At the LDA level, cerium gallate (CeGaO3) in Pm-3m shows an average DOS within approximately ±0.2 eV of the Fermi level of 1.963 states/eV per atom, a DOS spin polarization near EF of 100 % and a largest atomic spin magnetic moment of 0.955 Bohr magnetons.
According to HSE06, BaZn2As2 in P-3m1 (+2% biaxial strain in the (0001) plane) has a threshold energy for strong absorption (10 per micrometer) of 1.861 eV, an optical reflectivity at a wavelength of 589 nm of 40.92 %, an index of refraction n for 589 nm light of 4.315, an extinction coefficient k at 589 nm of 0.983, an index of refraction n for 193 nm light of 1.347 and an extinction coefficient k at 193 nm of 2.352.
According to HSE06, Hf2O3 in C2/m (-1.5% uniaxial strain along [010]) has an average DOS within approximately ±0.2 eV of the Fermi level of 0.231 states/eV per atom.
At the r2SCAN+rVV10 level, Y2SeO5 in Aem2 shows a direction-averaged hole mass mh (harmonic mean) of 1.960 mₑ.